DFT results

Q: What does HSE06-D3(BJ)//r2SCAN+rVV10 give for methoxo(methyl)bis(methylcyclopentadienyl)hafnium adsorbed on a full inhibitor layer of bis(dimethylamino)dimethylsilane (bound by SiMe2(NMe2)2 + H* → SiC4H12N* + C2H7N; 2.1 per nm²), less one molecule per cell, on OH-terminated amorphous SiO₂ (4.1 OH nm⁻²) (lateral cell area: 1.45 nm²) (remark: not checked against measurements; one patch of a glass that a learned potential made; the reference layer relaxed to a lower form; the slab has a lower form)?
A: The molecular adsorption energy (negative if bound) is -1.03 eV.